LiCaSb (space group Pnma, #62) / r²SCAN / 5s-projected electron count per Sb site in the occupied bands: 1.7 / normalized first moment of the occupied Sb 5s projected density of states about the VBM: -8.86 eV / 5p-projected electron count per Sb site in the occupied bands: 4.9 / normalized first moment of the occupied Sb 5p projected density of states about the VBM: -1.97 eV
AuBi2 (space group Fm-3m, #225) / r2SCAN+rVV10 / 5d-projected electron count per Au site in the occupied bands: 9.6 / centroid of the occupied Au 5d PDOS (EF = 0): -5.09 eV / 6s-projected electron count per Bi site in the occupied bands: 2.0 / centroid of the occupied Bi 6s PDOS (EF = 0): -11.06 eV / 6p-projected electron count per Bi site in the occupied bands: 3.2 / centroid of the occupied Bi 6p PDOS (EF = 0): -3.32 eV
Ba2LaSbO6 (space group C2/m) / r²SCAN / closest Sb–O contact distance: 2.00 Å / closest La–O contact distance: 2.36 Å / closest Ba–O contact distance: 2.75 Å
BaSrAg2Te2F2 (space group P4mm, #99) / HSE06 / calculated bandgap: 2.29 eV